Calculated properties

When BaSbAsO6 (P312, No. 149) is calculated with DFT (r2SCAN) (remark: doubtful), the hole eff. mass (directional harmonic avg.) is 3.088 m0. When BaHgSn (P-6m2, No. 187) is calculated with hybrid DFT (HSE06), the K_0 is 35 GPa. When HfZrMoTe6 (P3m1, No. 156) is calculated with rVV10, the density of states within about 0.2 eV of the Fermi energy is 0.464 states/eV per atom, the polycrystalline shear modulus in the Voigt-Reuss-Hill approximation is 21.33 GPa, the Hill-averaged Young's modulus is 52.80 GPa, the elastic constant C11 is 75.80 GPa, the elastic constant C12 is 17.73 GPa and the elastic constant C13 is 19.26 GPa. When Y2LuAlO6 (R-3, No. 148) (+1% equibiaxial strain in (10-10)) is calculated with DFT (PBEsol), the theoretical energy gap is 4.1 eV. When HfTiSe2Te2 (Pm, No. 6) (+0.5% equibiaxial strain in (100)) is calculated with r²SCAN+D3(BJ), the distance from Te to its farthest first-shell neighbor is 2.881 Å and the perpendicular strain ε_⊥ along the (100) normal is -0.320 %. We ran DFT (PBEsol) on Zr2Nb2VN5 (P3m1) and found that its density of states within about 0.2 eV of the Fermi energy is 0.353 states/eV per atom, its polycrystalline shear modulus in the Voigt-Reuss-Hill approximation is 180.3 GPa, its Hill-averaged Young's modulus is 448.2 GPa, its elastic constant C11 is 515.0 GPa, its elastic constant C12 is 183.9 GPa and its elastic constant C13 is 121.3 GPa. We ran DFT (PBEsol) on AlB4N5 (I-4m2, No. 119) and found that its elastic constant C33 is 680.3 GPa, its elastic constant C44 is 278.3 GPa, its Poisson's ratio from the Hill-averaged bulk and shear moduli is 0.182, its theoretical Vickers hardness (H_v, empirical model) is 40.45 GPa, its polycrystalline longitudinal elastic wave velocity v_l is 14.06 km/s and its transverse wave speed c_T in a polycrystalline solid is 8.764 km/s. We ran r²SCAN+SOC on LaCu2Ga3 (P6/mmm, No. 191) (+1.6% equibiaxial strain in (10-10)) and found that its density of states within about 0.2 eV of the Fermi energy is 0.281 states/eV per atom, its E(ε) − E(0) is 4.833 meV/atom and its ⟨σ_∥⟩ (tension positive) is 2.758 GPa. When SrMgZn2Al2 (P-3m1, No. 164) is calculated with WC, the density of states within about 0.2 eV of the Fermi energy is 0.391 states/eV per atom. When Ga2In3As3Sb2 (Imm2, No. 44) is calculated with DFT (PBEsol), the volume per atom is 28 Å3/atom. When AlHF2 (C2/c, No. 15) is calculated with DFT (r2SCAN), the calculated density is 2.699 g/cc, the mean NN distance is 1.741 Å, the a-axis lattice constant is 8.107 Å, the cell length b is 4.933 Å, the cell length c is 5.035 Å and the angle β between the conventional lattice vectors a and c is 126.2 degrees. When MnFeInGa (Pmmm, No. 47) is calculated with DFT (r2SCAN), the density of states within about 0.2 eV of the Fermi energy is 0.372 states/eV per atom, the average v_F is 6.382 10⁵ m/s, the spin polarization ratio near the Fermi energy is -11.32 % and the highest spin moment of any atom is 3.681 μB.